{"formula": "Al3BAs4", "sg": "No. 160", "case": "neutral V(Al) (site 3 of 3), 32-atom cell", "xc": "GGA-PBEsol", "average outward breathing displacement of the defect's nearest neighbours [angstrom]": -0.282, "maximum host-atom displacement [angstrom]": 0.288}
{"formula": "ordered In0.4Ga0.6Sb", "sg": "No. 8", "case": "neutral V(Sb) (site 1 of 5), 30-atom cell", "xc": "r²SCAN", "average outward breathing displacement of the defect's nearest neighbours [angstrom]": -0.238, "maximum host-atom displacement [angstrom]": 0.681}
{"formula": "B2 PtAl", "sg": "Pm-3m", "case": "neutral Al-on-Pt antisite, 32-atom cell", "xc": "GGA-PBEsol", "average outward breathing displacement of the defect's nearest neighbours [angstrom]": 0.088, "maximum host-atom displacement [angstrom]": 0.185}
{"formula": "ordered GaTe0.25Se0.75", "sg": "No. 156", "case": "neutral V(Se) (site 2 of 3), 32-atom cell", "xc": "r²SCAN+D3(BJ)", "average outward breathing displacement of the defect's nearest neighbours [angstrom]": -0.143, "maximum host-atom displacement [angstrom]": 0.145}
{"formula": "Y3Au3Sb4", "sg": "I-43d", "case": "neutral Sb vacancy, 40-atom cell", "xc": "r²SCAN", "average outward breathing displacement of the defect's nearest neighbours [angstrom]": -0.083, "maximum host-atom displacement [angstrom]": 0.088}
{"formula": "Ga4Al2As5Sb", "sg": "P3m1", "case": "neutral As vacancy (site 1 of 5), 36-atom cell", "xc": "GGA-PBE", "average outward breathing displacement of the defect's nearest neighbours [angstrom]": -0.275, "maximum host-atom displacement [angstrom]": 0.365}
{"formula": "silver aluminium telluride", "sg": "No. 166", "case": "neutral Te(Ag), 28-atom cell", "xc": "GGA-PBEsol", "average outward breathing displacement of the defect's nearest neighbours [angstrom]": 0.089, "maximum host-atom displacement [angstrom]": 0.113}
{"formula": "AgAl6", "sg": "C2/m", "case": "neutral Ag-on-Al antisite (next to 2 Ag and 10 Al), 28-atom cell", "xc": "GGA-PBEsol", "average outward breathing displacement of the defect's nearest neighbours [angstrom]": 0.002, "maximum host-atom displacement [angstrom]": 0.041}
{"formula": "Ba2ZrNbO6", "sg": "Fm-3m", "case": "neutral O vacancy, 30-atom cell", "xc": "GGA-PBE", "average outward breathing displacement of the defect's nearest neighbours [angstrom]": 0.043, "maximum host-atom displacement [angstrom]": 0.049}
{"formula": "Ti4PtAl7", "sg": "No. 47", "case": "neutral V(Al) (site 3 of 5), 24-atom cell", "xc": "GGA-PBE", "average outward breathing displacement of the defect's nearest neighbours [angstrom]": -0.023, "maximum host-atom displacement [angstrom]": 0.076}
{"formula": "ordered Mg0.5Zn0.5O", "sg": "No. 156", "case": "neutral V(O) (next to 3 Mg and 1 Zn), 36-atom cell", "xc": "GGA-PBE", "average outward breathing displacement of the defect's nearest neighbours [angstrom]": -0.057, "maximum host-atom displacement [angstrom]": 0.318}
{"formula": "θ-Al2Cu", "case": "neutral V(Cu), 24-atom cell", "xc": "GGA-PBEsol", "average outward breathing displacement of the defect's nearest neighbours [angstrom]": -0.052, "maximum host-atom displacement [angstrom]": 0.080}
{"formula": "InGaP2", "sg": "Pmn21", "case": "neutral P-on-In antisite, under -2.25% of biaxial strain in the (001) plane, 32-atom cell", "xc": "GGA-PBE", "average outward breathing displacement of the defect's nearest neighbours [angstrom]": -0.107, "maximum host-atom displacement [angstrom]": 0.209}
{"formula": "ordered Sb2Se0.5Te2.5", "sg": "No. 1", "case": "neutral Sb(Te) (site 1 of 5), 30-atom cell", "xc": "PBE+D3(BJ)", "average outward breathing displacement of the defect's nearest neighbours [angstrom]": -0.132, "maximum host-atom displacement [angstrom]": 0.150}
{"formula": "M'-yttrium tantalate", "sg": "No. 13", "case": "neutral V(Ta), 24-atom cell", "xc": "GGA-PBE", "average outward breathing displacement of the defect's nearest neighbours [angstrom]": 0.194, "maximum host-atom displacement [angstrom]": 0.336}
{"formula": "cuprite copper(I) oxide", "case": "neutral V(Cu), 24-atom cell", "xc": "GGA-PBE", "average outward breathing displacement of the defect's nearest neighbours [angstrom]": -0.076, "maximum host-atom displacement [angstrom]": 0.076}